Calculated properties

Calculations on the (100) surface of In2GaP2As [I-4m2] (4.1 Å film) with LDA (remark: doubtful: it includes the strain energy of another functional's geometry) yield a specific surface energy of 0.7 J/m2.